## ZrSi₂ thermal ALD on ZrSi₂(021), Si-terminated (axes c < a < b), ZrBr₄ dose followed by SiH₃Cl dose, doses: 10 Pa for 2 s then 100 Pa for 10 s, with 5 s purges
a mean-field microkinetic model on r2SCAN+rVV10//rev-vdW-DF2 (worse than guessing on published processes) results
remark: this model missed its lab check; some by-products' volatility is assumed; no growth of ZrSi2; that may be false, as this functional puts deposition too far uphill; not yet steady
net Si gain per ALD cycle at a substrate temperature of 400 °C: 0.027 atoms/nm²
net Zr gain per ALD cycle at a substrate temperature of 400 °C: 0.014 atoms/nm²

## thermal TiBr₄/SiH₄ ALD of TiSi₂ on C54-TiSi₂(131) with Si/Ti termination (a < b < c setting), doses: 10 Pa for 2 s then 100 Pa for 10 s, with 5 s purges
a mean-field microkinetic model on rev-vdW-DF2 (worse than guessing on published processes) results
remark: this model missed its lab check; some by-products' volatility is assumed; saturation is unsure, as dense layers rebuild the surface; no growth of TiSi2; that may be false, as this functional puts deposition too far uphill
net Si gain per ALD cycle at a substrate temperature of 100 °C: 0.00 atoms/nm²
net Ti gain per ALD cycle at a substrate temperature of 100 °C: 0.00 atoms/nm²
net Si gain per ALD cycle at a substrate temperature of 200 °C: 0.00 atoms/nm²
net Ti gain per ALD cycle at a substrate temperature of 200 °C: 0.00 atoms/nm²
net Si gain per ALD cycle at a substrate temperature of 300 °C: 0.00 atoms/nm²
net Ti gain per ALD cycle at a substrate temperature of 300 °C: 0.00 atoms/nm²

## thermal ALD of Ti5Si3 on Si/Ti-terminated Ti5Si3(0001) from Ti(N(CH3)2)2Cl2, then SiH3CH3, doses: 10 Pa for 2 s then 100 Pa for 10 s, with 5 s purges
a mean-field microkinetic model on RPBE//rev-vdW-DF2 (worse than guessing on published processes) results
remark: this model missed its lab check; growth from the precursor alone may be false; the model has no sink for the precursor's carbon, so any that stays limits growth; saturation is unsure, as dense layers rebuild the surface; no growth of Ti5Si3, with solid SiC favoured; that may be false, as this functional puts deposition too far uphill; the precursor alone deposits more if its residues can form a compound
net Si gain per ALD cycle at a substrate temperature of 400 °C: 0.00 atoms/nm²
net Ti gain per ALD cycle at a substrate temperature of 400 °C: 0.00 atoms/nm²

## thermal ALD of TiSi on Si-terminated TiSi(210) (axes b < c < a) from Ti(N(CH3)2)3Cp, then SiH3CH3, doses: 10 Pa for 2 s then 100 Pa for 10 s, with 5 s purges
a mean-field microkinetic model on optB88-vdW//rev-vdW-DF2 (worse than guessing on published processes) results
remark: this model missed its lab check; the model has no sink for the precursor's carbon, so any that stays limits growth; no growth of TiSi, with solid C favoured; that may be false, as this functional puts deposition too far uphill
net Si gain per ALD cycle at a substrate temperature of 100 °C: 0.00 atoms/nm²
net Ti gain per ALD cycle at a substrate temperature of 100 °C: 0.00 atoms/nm²